First-principles data

r2SCAN meta-GGA gives Sc2CBi (R-3m) an absorption of a small sphere in water (400 to 700 nm) of 17 μm²/μm³ and an absorption of a small sphere in water (700 to 1350 nm) of 4.5 μm²/μm³.